Computed values

* CoPd(001) surface (space group C2/m), 4.4 Å film: GGA-PBEsol ⟨d_NN⟩ 2.470 Å, film thickness t from the outermost nuclear positions 2.850 Å, min. internuclear distance 2.414 Å
* CoNi2Si6(10-10) surface (space group P-3m1), 9.9 Å film: GGA-PBE ⟨d_NN⟩ 2.300 Å, film thickness t from the outermost nuclear positions 8.753 Å, min. internuclear distance 2.240 Å
* tellurium dioxide (TeO2) (space group P43212), (001) surface, 9.3 Å film: GGA-PBEsol ⟨d_NN⟩ 1.881 Å, film thickness t from the outermost nuclear positions 7.381 Å, min. internuclear distance 1.841 Å
* wolframite-type scandium tantalate(001) surface, 7.7 Å film: GGA-PBE ⟨d_NN⟩ 1.936 Å, film thickness t from the outermost nuclear positions 6.804 Å, min. internuclear distance 1.856 Å